Computed values

Within r2SCAN+rVV10, the reaction Na-O + NH3 → Na-NH2 + H-O of one molecule with one Na-O bond in amorphous Na2Si2O5 (at one 2.24 Å bond picked as typical, with the attacked Na bonded to 5 O, and the leaving O to 1 Si and 3 Na at angles of 86°, 116° and 120° to the bond, at the transition state) (remark: a learned potential made the glass; other bonds change too; the attacked bond doesn't fully break; a higher saddle may lie on the way) is found to have an imaginary wavenumber with the rest of the glass held still of 216 cm-1, a distance from the attacked Na to the leaving O of 3.00 Å, a distance from the attacked Na to the molecule's N of 2.20 Å, a distance from the molecule's N to the transferred H of 2.37 Å and a distance from the leaving O to the transferred H of 0.98 Å.
W₁ on bare wurtzite ZnO(10$\bar{1}$0) was studied in HSE06//r2SCAN+rVV10 (remark: the same calculation in r2SCAN+rVV10 missed its lab check on barriers; the adatom is metastable, as it's lower once it enters or rearranges the surface; it may sink or react before it hops; the program warned about an electronic state; assumes that the spin changes freely along the path), where its hopping diffusion barrier in the easiest direction equals 0.221 eV and its hopping diffusion barrier in the second easiest direction equals 1.855 eV.
gaseous Rh(O2CH) (name: (formato)rhodium) was studied in G0W0@ωB97X-D3(BJ)//ωB97X-D3(BJ) (remark: not checked against measurements), where its binding energy of occupied level 13 (counted from the highest, with levels of like energy grouped) equals 19.5 eV, its binding energy of occupied level 14 (counted from the highest, with levels of like energy grouped) equals 29.7 eV and its binding energy of occupied level 15 (counted from the highest, with levels of like energy grouped) equals 32.6 eV.
Within r²SCAN, the 84 O atoms in amorphous Ga-Zn mixed oxide with a molar Ga-to-Zn ratio of 1:2 (sample 4, generated by quenching, no defect introduced) (remark: such values missed their lab check; a learned potential made the glass) is found to have a mean size of the quadrupole coupling C_Q of ¹⁷O (over all) of 3.61 MHz, a mean size of the quadrupole coupling C_Q of ¹⁷O (over the 39 bonded to 3 metals) of 4.75 MHz and a mean size of the quadrupole coupling C_Q of ¹⁷O (over the 45 bonded to 4 metals) of 2.62 MHz.